Computed values

compound  symmetry  system  method  remark  result
4H-SiC  P63mc  Cr on C's site, on the 2a site with 4 Si neighbours at a mean 1.89 Å  r²SCAN  this charge state isn't settled  Cr–C nearest-neighbour bond length for charge +2 2.02 Å; displacement of Cr from the lattice site in charge state +2 1.51 Å
otherwise Cl-covered Si(001)-2×1  -  reaction SiH2Cl2(g) → SiH2Cl* + Cl* (dissociative adsorption) at the two atoms of one dimer (bare Si and bare Si), 2.36 nm² cell  transition-state theory on r²SCAN+rVV10  this method missed its lab check on barriers  base-10 logarithm of the per-site rate (s⁻¹, per free site) of barrier crossing from the gas at 1 Torr and 400 °C 4.3; base-10 logarithm of the per-site rate (s⁻¹, per free site) of barrier crossing from the gas at 1 Torr and 600 °C 3.7; base-10 logarithm of the per-site rate (s⁻¹, per free site) of barrier crossing from the gas at 1 Torr and 800 °C 3.3; base-10 logarithm of the per-site rate (s⁻¹, per free site) of barrier crossing from the gas at 1 Torr and 1000 °C 3.0; log10 of the surface reaction rate constant in s⁻¹, starting from the adsorbed state, at 400 °C 11.3; log10 of the surface reaction rate constant in s⁻¹, starting from the adsorbed state, at 600 °C 11.6
β-phase Si3N4 (0001) surface with areal densities of 6.0 NH2/nm² and 6.0 NH/nm²  -  band of the bend of CH bonded to two C and Hf (the 5th highest in wavenumber of 5 such; 3 modes per cell) at the reacting site after the step N-H* + HfCp(NMe2)3 → N-Hf(C5H5)(NMe2)2* + HNMe2, 1.5 nm² cell  GGA-PBEsol  not checked against measurements; the product may have lower forms; rough, from few k-points  in-plane infrared intensity Ix + Iy per cell 160 km/mol
neutral loss of NH3 on electron ionization of gaseous TaF5(NH3) (products: TaF5⁺ + NH3 + 2 e⁻)  -  -  ωB97M-V//ωB97X-D3(BJ)  not checked against measurements  thermodynamic threshold (T = 0 K) 14.69 eV
reaction of H3PO4 with Ge(OH)3–OSiH3 (model compound for oxidized SiGe) that cleaves the Ge–O linkage in aqueous solution  -  3 further explicit waters, etchant at 1 mol/L, associative path  PBE0-D3(BJ)/SMD//B3LYP-D4  this method missed its lab check  effective activation Gibbs energy at 25 °C (maximum rise above the lowest preceding minimum, reactants included) 35.4 kJ/mol; log10 of the Eyring rate constant per bond (s⁻¹) at 25 °C and 1 M etchant 6.6
ZrSiO4  I41/amd, no. 141  V_O center, in its lowest form at each charge  r²SCAN  not checked against measurements  lowest eigenvalue of the elastic dipole tensor in charge state 0 (positive for lattice expansion) -7.8 eV; P2 (q = 0), elastic dipole tensor eigenvalue with P1 ≤ P2 ≤ P3 (positive for expansion) -3.3 eV; highest principal component of the elastic dipole tensor, P_max (charge state 0, positive for expansion of the host) -2.8 eV
diffusion of the Ni self-interstitial along the Σ11 (113)[1-10] symmetric tilt grain boundary in fluorite NiSi2  -  -  r²SCAN  not checked against measurements; the defect's lowest form includes an antisite, and might come apart  ΔEm ([1-10]) 0.67 eV
amorphous multicomponent oxide with In, Ga and Zn cations in a mole ratio of 1:3:2  -  Ga atom (bonded to 4 O; 2.43 Å from the defect) at interstitial H (charge -1; as H on metal; nearest metals Zn at 1.6 Å, In at 2.1 Å, Ga at 2.4 Å, Ga at 3.1 Å and Ga at 3.2 Å)  LAK on r²SCAN geometries  such values missed their lab check; a learned potential made the glass; usually not the lowest form at this charge; includes a lasting rearrangement of the glass  C_Q (e²qQ/h) of ⁷¹Ga -11.4 MHz
amorphous-phase InGaZnO4  -  O atom (bonded to 4 Zn at 1.93 to 2.12 Å), defect-free, quenched sample 8  r²SCAN with semicore states  such values missed their lab check; a learned potential made the glass  ¹⁷O quadrupole coupling constant (C_Q) 3.40 MHz
amorphous multicomponent oxide with In, Ga and Zn cations in a mole ratio of 2:2:1  -  O atom (bonded to 2 In and 1 Zn at 1.93 to 2.06 Å), defect-free, quenched sample 6  r²SCAN  such values missed their lab check; a learned potential made the glass; the sign means little, as η is near 1  ¹⁷O quadrupole coupling constant (C_Q) -4.35 MHz; quadrupolar asymmetry parameter ηQ 0.99
bare Mo(110)  -  reaction Hf(NMe2)4 → C8H23HfN4* + H* (by C-H scission; Hf(NMe2)4 = tetrakis(dimethylamido)hafnium) at a full inhibitor layer of aniline (bound by aniline → C6H6N* + ½ H2; 2.6 per nm²), less one molecule per cell,, 1.54 nm² cell, gas at 10 Pa  transition-state theory on r²SCAN+rVV10  not checked against measurements; with estimated vibrations  Arrhenius activation energy Ea with the adsorbed state as initial state, T = 250 °C 0.25 eV; log10 of the pre-exponential factor for the reaction from the adsorbed state in s⁻¹ at 250 °C 9.1; log10(k/s⁻¹) from the adsorbed state at 250 °C 6.7; log kb (base 10, backward reaction, s⁻¹) at 250 °C 1.7; log10 of the reactive sticking coefficient at 250 °C -2.8
elementary step (CH3)3CNH2* → CH3C(CH2)(CH3)NH2* + H* on F-covered Ir(111) with 11.6 preadsorbed F atoms per nm²  -  1.03 nm² cell  harmonic transition-state theory on RPBE//rev-vdW-DF2  may be too fast, as any rise to the separated fragments isn't counted  base-10 logarithm of the forward reaction rate constant in s⁻¹ at 200 °C 7.2; base-10 logarithm of the forward reaction rate constant in s⁻¹ at 300 °C 8.1; base-10 logarithm of the forward reaction rate constant in s⁻¹ at 400 °C 8.8
Al-terminated CsCl-type NiAl(100) with an ordered adlayer of one O atom per primitive surface cell  -  primitive surface cell  LAK + Boltzmann transport  the same calculation in r2SCAN missed its lab check on pure metals; the layer's order was imposed; the layer has no moiré or disorder to scatter from  1 - p (0 for a specular surface) 0.342; thickness-normalized surface resistivity contribution, Δρ·t per surface, thick film 3.86 μΩ cm nm
sulfur on Ru sites in the RuAl(110) / Ta-terminated WC-type TaN(0001) coincidence interface  -  one solute atom per 1.51 nm², matched at 6:10 surface cells, rotated by 24.7°, TaN strained by 1.6% and -0.5%  r²SCAN  this method missed its lab check; an idealized interface, with no sites tried inside the TaN; the host has moments that may be an artifact; the conductor would break within itself first  free-surface minus interface segregation energy per solute atom (Rice-Wang, negative = embrittling), with the solute on the RuAl fracture surface -1.43 eV; change in ideal work of separation per unit area on solute segregation, solute remaining on the RuAl surface -0.15 J m-2
amorphous multicomponent oxide with In, Ga and Zn cations in a mole ratio of 3:1:1  -  O atom (bonded to 3 In and 1 Zn; 3.69 Å from the defect) at an O vacancy holding one H (charge -1; as H on metal; the missing O was bonded to 2 In and 1 Zn; nearest metals In at 1.6 Å, In at 2.1 Å, In at 2.2 Å, Zn at 2.6 Å and Zn at 3.1 Å)  r²SCAN  not checked against measurements; a learned potential made the glass; it may ionize in a larger cell; metals trap two of the electrons, and in HSE06 such forms are almost never as stable as charge +1; without the cell's charged background, about 0.2 eV higher per unit of positive charge; with the core hole its sign may differ  initial-state O 1s core-level binding energy shift relative to the O average in the defect-free film -0.28 eV; initial-state ΔBE(O 1s) vs. the same atom without the defect 0.14 eV
decomposition of adsorbed CH3C to adsorbed CH3 and adsorbed atomic carbon on the Ru(10-11) surface  -  -  rev-vdW-DF2  not checked against measurements  energy of reaction with all species adsorbed separately -0.12 eV